Calculated properties

Calculations on lithium aluminum diselenide in I-42d with DFT-r2SCAN yield a V/N of 23.1 Å3/atom.
With OFR2, we obtain for PtCs$_{4}$O$_{4}$ in C2/m, #12 (under biaxial strain of -3% in the (001) plane) a D(E) averaged from about 0.2 eV below to about 0.2 eV above E$_{F}$ of 1.232 states/eV per atom.
Calculations on Zn$_{2}$AuPd$_{5}$Ca$_{8}$ in Fmm2, #42 (Fmm2 ordering, 33% unlike pairs) with r²SCAN+SOC (remark: doubtful: it includes the strain energy of another functional's geometry) yield a formation energy of -0.63 eV/atom.
Calculations on AlSe in I4/mmm, #139 with DFT-HSE06 yield a calculated bandgap of 0.65 eV.